{"compound": "tetragonal GeO2", "system": "W at the Ge position (WGe), charge +1, spin 1/2, about D2h symmetry, nucleus: W with 6 O at 1.92 to 1.94 Å, part of the defect and with the most spin", "method": "DD-PBE0 on HSE06 geometries", "remark": "transition-metal guests' couplings missed their lab check; much of the isotropic part may be the PAW potential's error; the PAW potential made test molecules' isotropic parts too large; the orbital term is left out, and may be large; the isotropic part lacks core polarization", "A_iso(¹⁸³W) [MHz]": -116}